With GGA-PBEsol, we obtain for BeCu2PbTe4 (P1) an average DOS within approximately ±0.4 eV of the Fermi level of 0.377 states/eV per atom and a relative energy vs. I-4 ordering of 0.338 meV atom⁻¹.